{"compound": "gaseous ZrCl2(NEt2)", "system": "name: dichloro(diethylamido)zirconium", "method": "PBE0-D3(BJ)//ωB97X-D3(BJ)", "remark": "not checked against measurements", "IE_v [eV]": 6.80, "adiabatic ionization energy (rearranged cation) [eV]": 6.44, "vertical electron affinity [eV]": 0.57, "EA (adiabatic) [eV]": 0.65, "anion vertical electron detachment energy (VEDE) [eV]": 0.72}
{"compound": "single oxygen vacancy flanked by 2 N that substitute for 2 O, near the interface of amorphous Al2O3 on amorphous InGa3Zn2O8", "system": "0.7 Å into the a-Al2O3 from interface 1", "method": "HISS", "remark": "one site in one model; the same calculation in HSE06 missed its lab check", "+3/+2 CTL referenced to the VBM of amorphous InGa3Zn2O8 [eV]": 2.24}
{"compound": "Σ9 (221)[1-10] symmetric tilt grain boundary in CsCl-type NiAl", "system": "tension ⊥ GB, T = 0 K, fixed lateral cell, 56-site bicrystal, min. width 4.0 Å, GB–GB distance 14 Å, E_cut 450 eV, ε vs. clean bicrystal length, tension > 0", "method": "RPBE", "remark": "a lower structure of the boundary may exist", "normal stress at 0% strain [GPa]": -0.2, "normal stress at 3% strain [GPa]": 5.5, "normal stress at 6% strain [GPa]": 10.1, "normal stress at 9% strain [GPa]": 13.6, "normal stress at 12% strain [GPa]": 16.0, "normal stress at 15% strain [GPa]": 17.3}
{"compound": "the gas-phase dissociative electron attachment e⁻ + MoMeF4 → MoF4⁻ + CH3", "method": "CCSD(T)//ωB97X-D3(BJ)", "remark": "not checked against measurements", "thermochemical threshold at 0 K [eV]": -0.64}
{"compound": "a single Mo adatom on bare TiC(100)", "method": "r2SCAN+rVV10", "shortest distance to an C atom at the transition state of the lowest-barrier hop [angstrom]": 1.78, "elevation above the unadsorbed surface's outermost atom at the activated state of the easiest hop [angstrom]": 1.73, "QTAIM (Bader) charge at the saddle point of the lowest-barrier hop [e]": 0.26, "adatom spin moment magnitude (Hirshfeld) at the lowest-barrier hopping saddle point [Bohr magnetons]": 0.00}
{"compound": "gaseous CoOI⁻", "system": "quartet, anion of: iodooxocobalt", "method": "ωB97X-D3(BJ)", "Hirshfeld charge on Co [e]": 0.01, "Hirshfeld charge on O [e]": -0.57, "Hirshfeld charge on I [e]": -0.44, "spin population (Hirshfeld) of the cobalt atom": 2.39, "spin population (Hirshfeld) of the oxygen atom": 0.56, "spin population (Hirshfeld) of the iodine atom": 0.05}
{"compound": "Mo(CH2CHCHCH2)2(ads) → Mo(CH2CHCHCH2)(CH2CHCCH2)(ads) + H(ads) on the Mo(110) surface", "method": "harmonic transition-state theory on r2SCAN+rVV10//rev-vdW-DF2", "remark": "the same calculation in rev-vdW-DF2 missed its lab check on barriers; the barrier may be far too high, as the path may not begin at the reactant's lowest pose", "log10 of the rate constant of the forward reaction in s⁻¹ at 200 °C": 3.5, "log10 of the rate constant of the forward reaction in s⁻¹ at 300 °C": 5.2, "log10 of the rate constant of the forward reaction in s⁻¹ at 400 °C": 6.4, "log10(k_rev/s⁻¹) at 300 °C, per site at unit coverages": 1.1}
{"compound": "the third transition state in the aqueous oxidation of the Si-Si bond of Si(OSiH3)(SiH3)2-SiH3 (a cluster model of silicon under its native oxide) by HO2⁻", "system": "3 further explicit waters, etchant at 1 mol/L, multistep oxidation; at this point: Si-O forms, Si-Si breaks and O-O breaks", "method": "B3LYP-D4/C-PCM", "Si–Si(leaving group) distance [angstrom]": 2.503, "abs(ν_imag) [1/cm]": 334}
{"compound": "B2Mo3", "space_group": "P4/mbm", "method": "optB88-vdW//rev-vdW-DF2", "remark": "not checked against measurements", "heat of formation [eV atom⁻¹]": -0.34}
{"compound": "PCl3 adsorbed on hydroxylated monoclinic HfO2(-111), with 2.3 terminal OH and 2.3 bridging OH per nm²", "system": "coverage 0.76 per nm², reacted: split into PCl2 (on Hf and O) and Cl (on Hf), 1 P-Cl bond opened", "method": "rev-vdW-DF2//r2SCAN+rVV10", "remark": "not checked against measurements; other products may be lower", "E_ads for reactive adsorption from the gas phase (negative if exothermic) [eV]": -2.23}
{"compound": "vacuum-separated HfO2 (-111) slab containing 6 cation layers and constructed from the monoclinic structure (space group P21/c)", "system": "clean surfaces, 1 Be substituting for Hf and 1 O vacancy per 44 Å² cell, dopants in the surface cation layer", "method": "r2SCAN+rVV10", "remark": "not checked against measurements", "solution energy (taking up wurtzite BeO and giving off monoclinic HfO2) [eV per Be]": 1.119, "Δ(E_vac,near − E_vac,far) on doping (faces near to and far from the dopants) [eV]": 0.32}
{"compound": "zinc monoxide (ZnO)", "system": "point defect As_O, charge +1, spin 1, about C1 symmetry, nucleus: Zn with 3 O at 1.92 Å and 1 As at 2.47 Å, 2.47 Å from the atom with the most spin", "method": "HSE06 hybrid DFT", "quadrupole coupling constant of ⁶⁷Zn [MHz]": 47.6, "quadrupole asymmetry parameter": 0.04, "N↑ − N↓ in the atom's Voronoi cell [electrons]": 0.119, "site-projected net spin of s character (PAW sphere) [electrons]": -0.001, "p contribution to the site's PAW-sphere spin magnetisation [electrons]": 0.031, "integrated d spin density inside the atomic PAW sphere [electrons]": 0.038}
{"compound": "isolated neutral Co–Kr atom pair", "system": "lowest unrestricted SCF solution located", "method": "scalar-relativistic r2SCAN", "number of spin-up minus spin-down electrons with the atoms 1.2 Å apart": 1, "number of spin-up minus spin-down electrons with the atoms 1.3 Å apart": 1, "number of spin-up minus spin-down electrons with the atoms 1.4 Å apart": 1, "number of spin-up minus spin-down electrons with the atoms 1.5 Å apart": 1, "number of spin-up minus spin-down electrons with the atoms 1.6 Å apart": 1, "number of spin-up minus spin-down electrons with the atoms 2 Å apart": 3}
{"compound": "one added water molecule (whole or as two hydroxyls) in amorphous In-Ga oxide (In:Ga = 1:1)", "system": "mean over sites beside voids, Fermi level at the conduction band minimum, against water vapour", "method": "HSE06 hybrid DFT", "remark": "a learned potential made the glass; not checked against measurements, and a related check on crystals missed; without dispersion", "formation energy (charge 0, as two hydroxyls) [eV]": -0.70, "formation energy (charge 0, as a whole molecule) [eV]": -0.35}
{"compound": "rutile-phase TiO2", "system": "(111) epilayer, strain = 25% of the pseudomorphic value on IrO2, SG C2/m, ideal rutile axes a ≤ b", "method": "DFT-LDA", "remark": "the same calculation in r2SCAN+rVV10 missed its lab check; r2SCAN+rVV10 missed a lab check of how strain shifts anatase's soft mode; undoped rutile TiO2 comes out much too soft", "soft phonon frequency for polarization along a [1/cm]": 104, "soft phonon frequency for polarization along b [1/cm]": 104, "soft-mode frequency (E ∥ c) [1/cm]": 81, "relative contribution of the soft mode to the lattice dielectric constant along a": 0.58, "soft-mode fraction of the ionic dielectric constant along b": 0.58, "fractional soft-mode contribution to ε_ion along c": 0.37}
{"compound": "gas-phase IrOCl3 fragmenting into IrOCl2 and atomic chlorine", "method": "CCSD(T)//ωB97X-D3(BJ)", "remark": "not checked against measurements; some of this molecule's thresholds have a large triples correction", "D_0 [eV]": 2.06}